Computed values

According to HSE06, the (001) surface of TiVO4 (C2/m) (18.5 Å film) has a surface energy σ of 0.69 J/m2. At the vdW-DF3-opt2 level, orthorhombic SnAu2Ba2 (100) (Immm) (9.5 Å film) (remark: doubtful: it includes the strain energy of another functional's geometry) shows a surface energy σ of 0.69 J/m2. Experiment gives ZnSe (F-43m) a surface energy of 0.6 J/m² ((110) face, fracture energy, fracture experiments). At the r²SCAN level, tetragonal ZnSe (101) (P4_2/mnm) (10.4 Å film) shows a surface energy σ of 0.43 J/m2. According to r2SCAN+SOC, trigonal Bi2AcLi2K (11-20) (P-3m1) (9.8 Å film) (remark: doubtful: it includes the strain energy of another functional's geometry) has a surface energy σ of 0.57 J/m2. According to PBEsol, orthorhombic Sc5Se4S (010) (Immm) (10.7 Å film) has a surface energy σ of 0.48 J/m2. According to MS0, rhombohedral Cu2AgSr (11-20) (R3m) (8.6 Å film) (remark: doubtful: it includes the strain energy of another functional's geometry) has a surface energy σ of 0.88 J/m2. At the PBEsol level, tetragonal PdNbTiHf (110) (P4mm) (6.9 Å film) shows a surface energy σ of 2.14 J/m2. At the PBEsol level, tetragonal Ga2ZnV (100) (I-4m2) (5.4 Å film) shows a surface energy σ of 1.91 J/m2. According to HSE06, rhombohedral CuNiCo2 (11-20) (R3m) (6.2 Å film) (remark: doubtful: it includes the strain energy of another functional's geometry) has a surface energy σ of 1.50 J/m2. According to r2SCAN+SOC, trigonal Ga2Zn2YSr (11-20) (P-3m1) (4.4 Å film) (remark: doubtful: it includes the strain energy of another functional's geometry) has a surface energy σ of 1.13 J/m2. At the HSE06 level, tetragonal PdRh2 (100) (I4/mmm) (8.1 Å film) (remark: doubtful: it includes the strain energy of another functional's geometry) shows a surface energy σ of 2.12 J/m2. According to optB88-vdW, the (100) surface of InAlS2 (C2) (5.0 Å film) (remark: doubtful: it includes the strain energy of another functional's geometry) has a surface energy σ of 0.29 J/m2. According to r2SCAN+SOC, orthorhombic NiAsS (100) (Pca2_1) (11.2 Å film) (remark: doubtful: it includes the strain energy of another functional's geometry) has a surface energy σ of 0.48 J/m2. According to PBEsol, monoclinic Pb5STe4 (010) (C2/m) (4.5 Å film) has a surface energy σ of 0.26 J/m2. At the PBEsol level, tetragonal Sc4PS4 (110) (I4/m) (5.8 Å film) shows a surface energy σ of 1.19 J/m2. According to EAM (force field), hexagonal Al3AgTa2 (10-10) (P6_3/mmc) (4.5 Å film) has a surface energy σ of 1.19 J/m2.